crystal & space group & case & functional & remark & result \\
\hline
Pd$_3$Se$_2$ & R32 & at 7.5 GPa & PBEsol & without LO-TO splitting & highest Γ-point phonon frequency 254 cm-1 \\
GaN$_2$Sc & R$\bar{3}$m & at 2.5 GPa & r²SCAN & - & unit-cell edge length a 3.107 Å; c-axis length 14.81 Å; calculated density 5.739 g/cc; average nearest-neighbor distance 2.163 Å; shortest Sc nearest-neighbour distance 2.209 Å; largest Sc–ligand distance in the first coordination shell 2.209 Å \\